First-principles data

1. Cd4ZnS4Se in Cm, neutral S vacancy (site 3 of 4), 30-atom cell, from the pure elements: HSE06 (remark: doubtful: it includes the strain energy of another functional's geometry) E$_{form}$ 3.2 eV